[r2SCAN] hexagonal ZnZr₆Te₂ (P-62m): calculated band gap including spin-orbit coupling = 0.00 eV
[r2SCAN] HfZr2B6 (P6/mmm): calculated band gap including spin-orbit coupling = 0.00 eV
[HSE06] hexagonal Sn₃Y₅P (P6₃/mcm): calculated band gap including spin-orbit coupling = 0.00 eV
[HSE06] triclinic C₄H₁₂BN (P-1): calculated band gap including spin-orbit coupling = 6.85 eV
[r2SCAN] KCaReH9 (Pnma): calculated band gap including spin-orbit coupling = 0.00 eV
[r²SCAN+rVV10] tetragonal NbHg₂Cl₅ (I4mm): calculated band gap including spin-orbit coupling = 0.00 eV
[r2SCAN] orthorhombic AlZnPt (Cmcm): calculated band gap including spin-orbit coupling = 0.00 eV
[HSE06] tetragonal NbSiTe (P4/nmm): calculated band gap including spin-orbit coupling = 0.00 eV
[HSE06] orthorhombic PdAgSbTe₃ (Pnma): calculated band gap including spin-orbit coupling = 0.00 eV
[r2SCAN] rhombohedral Pt₈La₃Ge (R3m): calculated band gap including spin-orbit coupling = 0.00 eV
[r2SCAN] Y7SbS5 (Cmcm): calculated band gap including spin-orbit coupling = 0.00 eV
[r²SCAN+rVV10] tetragonal Nd₂Sb (I4/mmm) (remark: 4f levels left out): calculated band gap including spin-orbit coupling = 0.00 eV
[r2SCAN] Hf2FeGe (P21/m): calculated band gap including spin-orbit coupling = 0.00 eV
[r2SCAN] MnIr4 (I4/m): calculated band gap including spin-orbit coupling = 0.00 eV
[HSE06] trigonal FeWP₈ (P-31c): calculated band gap including spin-orbit coupling = 0.00 eV
[r2SCAN] PdRh5Te8 (F-43m): calculated band gap including spin-orbit coupling = 0.00 eV
[r2SCAN] orthorhombic Ga₉Pt₂Dy₃ (Immm) (remark: 4f levels left out): calculated band gap including spin-orbit coupling = 0.00 eV
[r²SCAN+rVV10] monoclinic AgSbTe (C2/m): calculated band gap including spin-orbit coupling = 0.00 eV
[r2SCAN] hexagonal PtFe₃Hf₂ (P6₃/mmc): calculated band gap including spin-orbit coupling = 0.00 eV
[r2SCAN] tetragonal IrCoSrAs₂ (I-4m2): calculated band gap including spin-orbit coupling = 0.00 eV
[r2SCAN] orthorhombic Au₆Ag₂Sb (Cmmm): calculated band gap including spin-orbit coupling = 0.00 eV
[r2SCAN] orthorhombic Ir₂Lu₃Ge₃ (Cmcm): calculated band gap including spin-orbit coupling = 0.00 eV
[r²SCAN+rVV10] rhombohedral YCaTeSe (R3m): calculated band gap including spin-orbit coupling = 0.00 eV
[r2SCAN] Mg2HfPt9 (P4/mmm): calculated band gap including spin-orbit coupling = 0.00 eV